Calculated properties

LiThBiS (P4/nmm) was studied in r2SCAN shifted to the HSE06 gap, where its ordinary index no at 589 nm (E ⊥ c) equals 4.70 and its refractive index nc at 589 nm equals 4.48.
Cr3GaLi4O8 (P2/m) was studied in r2SCAN+U shifted to the HSE06 gap, where its refractive index at 589 nm normal to the ab plane equals 1.91, its refractive index at 589 nm for light polarized along b equals 2.04 and its RI at 589 nm (along a) equals 2.04.
CH5NTeZn (Pbca) was studied in r2SCAN+rVV10 shifted to the HSE06 gap, where its RI at 589 nm (along a) equals 2.28, its refractive index at 589 nm for light polarized along b equals 2.09 and its refractive index nc at 589 nm equals 2.24.
Within r2SCAN shifted to the HSE06 gap, Hg2PdCs2H4 (I4/mmm) is found to have an ordinary index no at 589 nm (E ⊥ c) of 2.26 and a refractive index nc at 589 nm of 1.15.
C13H13N3O2S (P-1) was studied in r2SCAN+rVV10 shifted to the HSE06 gap, where its index of refraction at 41° to the a-axis for a wavelength of 589 nm equals 1.58, its principal refractive index at 589 nm (axis inclined 58° to c) equals 1.93 and its refractive index for 589 nm light polarised at an angle of 23° to the b-axis equals 2.01.
Within r2SCAN+U+rVV10 shifted to the HSE06 gap, VNpCsI6 (P312) is found to have an ordinary index no at 589 nm (E ⊥ c) of 1.89 and a refractive index nc at 589 nm of 1.84.
C7H7LaN2O8 (P-1) was studied in r2SCAN+rVV10 shifted to the HSE06 gap, where its index of refraction at 44° to the a-axis for a wavelength of 589 nm equals 1.56, its refractive index for 589 nm light polarised at an angle of 56° to the b-axis equals 1.77 and its principal refractive index at 589 nm (axis inclined 48° to c) equals 1.85.
Within r2SCAN shifted to the HSE06 gap, AlNbO4 (I41md) is found to have an ordinary index no at 589 nm (E ⊥ c) of 2.18 and a refractive index nc at 589 nm of 2.26.
Rb3(SeO4)2 (C2) was studied in r2SCAN shifted to the HSE06 gap, where its index of refraction at 3° to the a-axis for a wavelength of 589 nm equals 1.69, its refractive index at 589 nm for light polarized along b equals 1.75 and its refractive index (589 nm, nearly ⊥ ab plane) equals 4.32.
AlTaVO6 (P42nm) was studied in r2SCAN+U shifted to the HSE06 gap, where its ordinary index no at 589 nm (E ⊥ c) equals 2.27 and its refractive index nc at 589 nm equals 2.33.
CuMgSe2O6 (C2/m) was studied in r2SCAN shifted to the HSE06 gap, where its principal refractive index at 589 nm (axis inclined 43° to c) equals 1.73, its index of refraction at 46° to the a-axis for a wavelength of 589 nm equals 1.92 and its refractive index at 589 nm for light polarized along b equals 2.00.
Within r2SCAN shifted to the HSE06 gap, U3NiNa4N8 (C2/m) is found to have a refractive index (589 nm, nearly ⊥ ab plane) of 2.26, an index of refraction at 4° to the a-axis for a wavelength of 589 nm of 3.18 and a refractive index at 589 nm for light polarized along b of 3.21.